Simulation summary

Within r2SCAN+rVV10, CF2 adsorbed at the bare WC(0001) surface terminated by W atoms (adsorbed without dissociation, 1.14/nm²) (remark: at best metastable, as a reacted form is lower in r2SCAN+rVV10) is found to have a shortest bond from adsorbate F to surface W of 2.34 Å, a shortest bond from adsorbate C to surface W of 2.10 Å and a largest change in C-F bond length on adsorption of 0.130 Å.